Simulation summary

gas-phase reaction Si(CH3)2(N(CH3)2)2 + Si(OH)(CH3)(OSiH3)2 → Si(CH3)(OSiH3)2(OSi(CH3)2(N(CH3)2)) + HN(CH3)2, second reactant: a molecular model of a silanol beside a methyl; surface modeled: a low-k organosilicate; transition-state theory with Eckart tunneling on r2SCAN-D4//ωB97X-D3(BJ) (remark: not checked against measurements; part of the path wasn't followed, so the barrier may be higher); common logarithm of the high-pressure limiting rate coefficient in cm³ molecule⁻¹ s⁻¹ at 100 °C: -22.4; common logarithm of the high-pressure limiting rate coefficient in cm³ molecule⁻¹ s⁻¹ at 200 °C: -21.4; common logarithm of the high-pressure limiting rate coefficient in cm³ molecule⁻¹ s⁻¹ at 300 °C: -20.8; common logarithm of the high-pressure limiting rate coefficient in cm³ molecule⁻¹ s⁻¹ at 400 °C: -20.4